Crystal & Symmetry & System & Functional & Result \\
\hline
chromium boride Cr$_3$B$_4$ & #71 & - & DFT (PBEsol) & weighted surface energy of the Wulff shape 2.71 J m⁻²; proportion of the equilibrium particle surface occupied by the dominant facet type 70 %; Wulff shape flatness 1.087; crystal elongation from the Wulff construction 1.16; degree of sphericity of the equilibrium crystal habit 0.89; E$_{form}$ (5 nm NP) -0.337 eV atom⁻¹ \\
tetradymite-type Hf$_2$PTe$_2$ & #166 & - & r²SCAN+rVV10 & heat of formation -1.18 eV atom⁻¹ \\
Mn-Fe compound MnFe$_3$ & #123 & - & r2SCAN meta-GGA & max. atomic moment 3.18 Bohr magnetons; magnetization 0.00 T; magnitude of the spin polarization at the Fermi level 0.00 %; energy by which FM order is favored over the best competing order -42 meV per magnetic atom \\
ZrNb2N & P4/nmm & (111) surface & r2SCAN meta-GGA & surface energy 2.17 J m⁻² \\
CdCu$_2$GeTe$_2$S$_2$ & #42 & (1 1 1) slab & r²SCAN+rVV10 & surface energy 0.49 J m⁻² \\
Ba-Pd-Ga compound BaPd$_2$Ga & #59 & - & r²SCAN+rVV10 & heat of formation -0.72 eV atom⁻¹ \\
nickel chromium telluride Ni$_2$CrTe$_3$ & #156 & - & r²SCAN+rVV10 & interlayer sliding barrier 2.42 meV Å⁻²; interlayer sliding barrier (at the harder gap if there are two) 2.42 meV Å⁻² \\
Zr-Au-Be compound Zr$_2$AuBe$_2$ & #127 & - & r2SCAN meta-GGA & net magnetization 0.00 Bohr magnetons per atom \\
calcium lanthanum antimonide CaLa$_2$Sb$_2$ & #127 & (1 0 0) slab & RPBE & energy of hydrogen adsorption with the revised Perdew–Burke–Ernzerhof (RPBE) functional -0.73 eV; ΔE_OH* (RPBE) -2.23 eV; ΔE(*H) − ΔE(*OH) (GGA-RPBE) 1.51 eV \\
hexagonal gallium(III) nitride & - & substitutional Zn on the Ga site & the study of a defect (r²SCAN, against HSE06's band edges, with one trapped carrier's self-interaction removed) & defect formation energy at mid-gap under the most favorable growth conditions 1.54 eV \\
yttrium silver sulfide Y$_6$AgS$_4$ & #63 & - & r2SCAN meta-GGA & shear modulus of elasticity 44 GPa; Young's modulus E 112 GPa \\
Ca-Zn-Al compound CaZn$_2$Al$_2$ & #139 & (2 1 3) slab & r²SCAN+rVV10 & electron work function 3.67 eV \\
lutetium zirconium oxide Lu$_2$ZrO$_5$ & #63 & - & r2SCAN meta-GGA & bulk modulus K 159 GPa \\
Cu2HgSnTeSe3 & Cm & - & r²SCAN+rVV10 & average volume per atom 25.6 Å^3/atom \\
ZnCaSi$_3$O$_8$ & #2 & interstitial Al & r²SCAN, against HSE06's band edges & distance of the deepest charge transition level from the closer band edge 2.96 eV \\
baddeleyite-type hafnia & - & - & derived from HSE06, and from the study of self-trapping (r²SCAN, with the carrier's self-interaction removed), with any spin-orbit correction & calculated self-trapped electron level above the VBM (any SOC correction included in the gap) 4.88 eV \\